With DFT-r2SCAN, we obtain for orthorhombic KCuPaS3 (Cmcm) an electron DOS effective mass of 8.8 m_e, an effective conduction band density of states (300 K) of 6.5e+20 cm⁻³, a ΔE to next CB (same spin) of 0.00 eV, a hole effective mass of 45 m_e, an effective hole mass for density of states calculations of 24 m_e and a hole effective density of states (Nv) at 300 K of 2.9e+21 cm⁻³.
Calculations on trigonal ordered Rb1.5K0.5LiBi (P3m1) with r2SCAN+rVV10 yield an electron effective mass in the ab plane of 0.12 m_e and an electron effective mass along c of 0.17 m_e.
Calculations on tetragonal Mn2Ni3Zn (P4/mmm) with DFT-r2SCAN yield an avg. Im ε_inter for λ from 800 to 2500 nm of 18.
With DFT-r2SCAN, we obtain for rhombohedral FrTl(SO4)2 (R-3) an absolute value of the nuclear quadrupole coupling constant of sulfur of 4.29 MHz and a maximum sulfur nuclear quadrupole resonance (NQR) frequency of 2.15 MHz.
With r2SCAN+rVV10, we obtain for monoclinic CsNaRuCl6 (C2) an average Cs Bader charge of 0.90 e, an average Na Bader charge of 0.88 e, an average Ru Bader charge of 1.46 e and an average Cl Bader charge of -0.54 e.
With r2SCAN+rVV10, we obtain for monoclinic Sb2AsSe (Cm) (remark: metallic, and in good metals electrons carry most of the heat) a K/G of 2.79, a speed of longitudinal sound waves of 3.12 km/s, a transverse acoustic velocity of 1.54 km/s, an average sound velocity of 1.73 km/s, a T_Debye of 173 K and an amorphous limit of the lattice thermal conductivity of 0.39 W m-1 K-1.
With DFT-r2SCAN, we obtain for orthorhombic Sr3In9Sn2 (Immm) a calculated band-gap energy (incl. SOC) of 0.00 eV.
With DFT-r2SCAN, we obtain for monoclinic V5Mo2 (C2/m) a resistivity × MFP, worst axis of 8.10 ×10⁻¹⁶ Ω m².